| compound | functional | remark | result |
|---|---|---|---|
| Ca(001) on LaScO3(100) (orthorhombic perovskite structure) | r²SCAN+rVV10 | - | interface distance d_int 1.64 Å |
| crystalline HfTaC2 on top of amorphous HfSiO4, with 4.5 O/nm² at the interface | r2SCAN | a learned potential made the glass; this method failed its lab check | gate electrode EWF 4.045 eV |
| cubic CeO2 (111) grown on rhombohedral MoS2 (0001) | r²SCAN+rVV10 | - | interface separation energy 0.35 J m⁻²; minimum distance across the interface d_min 2.98 Å; interfacial dipole -0.05 eV |
| hexagonal MoS2 (0001)/α-CdP2 (100) interface | r²SCAN+rVV10 with HSE06 band edges | - | VBM of MoS2 relative to CdP2 -0.51 eV; CBM of MoS2 relative to CdP2 -1.18 eV |
| P63/mmc Ti2AlC(0001) on F-43m GaP(110) | r²SCAN+rVV10 with HSE06 band edges | this method failed a lab check: a barrier's change between two metals on one substrate | n-type SBH 1.06 eV; p-type SBH 1.15 eV |
| Ti3Ba on top of amorphous HfO2 | r²SCAN with HSE06 band edges | a learned potential made the glass; doubtful | p-type SBH 4.576 eV |
| trigonal Te (10-10)/tetragonal Cu2ZnGeS4 (110) interface | r²SCAN+rVV10 with HSE06 band edges | - | VBM of Te relative to Cu2ZnGeS4 0.69 eV; CBM of Te relative to Cu2ZnGeS4 -0.56 eV |
| tetragonal MnPd (110) grown on cubic BeS (110) | r²SCAN+rVV10 | - | minimum distance across the interface d_min 2.31 Å; interfacial dipole -0.33 eV |